Simulation summary

HfWSi2C4 (space group P3m1, #156), P3m1 chemical order, 30% hetero-pairs by GGA-PBEsol -> E_f 0.14 eV atom⁻¹
Si3Se4 (space group C2/m, #12), lattice parameters set to Ge3Se4 values by HSE -> near-Fermi-level density of states (DOS, window half-width ≈ 0.2 eV) 0.244 states/eV per atom
MnCoAl4O8 (space group F-43m, #216) by PET-OMat-S (machine-learned potential) (remark: not the ground state) -> lowest optical phonon frequency at Γ (imaginary shown as negative) 179.6 1/cm
layered LiNbO2, -3% [1-100] uniaxial strain by PBEsol+DMFT -> long-time d-shell moment in the paramagnet (maximum over sites) 0.000 Bohr magnetons, largest instantaneous d-shell magnetic moment 1.509 Bohr magnetons
Ti4IrNi3 (space group R-3m, #166), -1.6% (0001) biaxial strain by HSE03 -> atomic volume 13.6 Å3/atom
Sr2FeNbO6 (space group C2/m, #12), uniaxial ε_[010] = +2.4%, ε⊥ = 0 by GGA-PBEsol (remark: not the ground state) -> near-Fermi-level density of states (DOS, window half-width ≈ 0.2 eV) 0.129 states/eV per atom, spin polarisation of the electronic states near the Fermi level 9.38 %, largest atomic spin magnetic moment 3.863 Bohr magnetons, strain energy per atom 5.377 meV per atom, σ_uniaxial (tensile > 0) 5.923 GPa
C6H4ClN3 (space group P-1, #2) by HSE06+D3(BJ) (remark: doubtful) -> average electron effective mass 3.50 m_e
HgCdSTe (space group R3m, #160) by GGA-PBEsol -> elastic stiffness constant C44 11.99 GPa, Poisson's ratio (Voigt–Reuss–Hill average) 0.364, polycrystalline P-wave velocity 3.178 km/s, shear sound speed (polycrystalline) 1.468 km/s, θD from the mean sound velocity 159.0 K
C10Br22 (space group P-1, #2) by r²SCAN+D3(BJ) -> Poisson's ratio (Voigt–Reuss–Hill average) 0.297
In4GaB2P7 (space group Imm2, #44), +3% biaxial (010) strain at constant perpendicular cell length by PET-MAD-S 1.6+D3(BJ) (machine-learned potential) -> strain energy per atom 19.48 meV per atom, average in-plane stress (σxx + σyy)/2 (tensile > 0) 4.887 GPa
HgGe2O5 (space group P-1, #2) by r²SCAN -> atomic volume 11.8 Å3/atom
MnFe2SiGe (space group Pmm2) by HSEsol -> net spin moment 1.74 Bohr magnetons per atom